NaBiS2 (sodium bismuth sulfide) (Cmmm) | DFT-PBE | enthalpy of formation -0.74 eV atom⁻¹
Cs2TeBrF6 (Fm-3m) | DFT-PBEsol | enthalpy of formation -2.06 eV atom⁻¹